| Formula | Functional | Remark | Stretched Ru-C bond length in the TS geometry (bond breaking) [Å] | Transition-state imaginary-mode wavenumber with immobile slab atoms, sign dropped [cm^-1] | net Bader charge on the adsorbate in the activated complex [e] | ZPE correction to the forward barrier [eV] |
|---|---|---|---|---|---|---|
| reaction Ru(CH3CH)Cp(CO)2* → RuCp(CO)2* + CH3CH* on Ru(0001) | rev-vdW-DF2 | the barrier may be too low, as DFT didn't follow the whole path | 2.50 | 102 | -1.19 | -0.04 |